| formula | space group | theory | calculated VBM–CBM gap [eV] |
|---|---|---|---|
| KFeGaF6 | #15 | HSE06 | 3.69 |
| Li2Ba2PuO6 | #166 | HSE06 | 2.65 |
| Cs3Tl2I2Br5 | #139 | HSE06 | 0.00 |
| SrPtP2O7 | #74 | r2SCAN | 0.98 |